{"formula": "InK₄Br₄Cl", "sg": "I4/m, No. 87", "xc": "G0W0 from r²SCAN, before the exciton", "calculated E_g (G0W0, no excitonic correction) [eV]": 5.35}